Formula & Space group & System & Functional & Calculated minimum direct band gap [eV] \\
\hline
La2YAlO6 & P3m1 & - & WC & 2.906 \\
CaCO3 & Pnma & - & HSE06@PBE & 6.929 \\
Be3CdO4 & Pm & +1.5% biaxial strain in the (001) plane & HSE06@PBE & 3.476 \\
ordered In₁.₅Ga₀.₅O₃ & R3, no. 146 & - & DFT-PBE & 1.284 \\